Calculated properties

We ran rev-vdW-DF2 on the reaction Al(acac)I* → AlI* + acac* on Al-terminated Ni2Al3(10-11) (acac: acetylacetonate) and found that its Al-O separation at the saddle point for the dissociating bond is 1.99 Å, its TS imaginary mode frequency with a frozen slab (absolute value) is 59 cm-1, its net QTAIM charge on the adsorbate in the transition state is -2.27 e and its zero-point energy correction to the forward activation energy is 0.00 eV.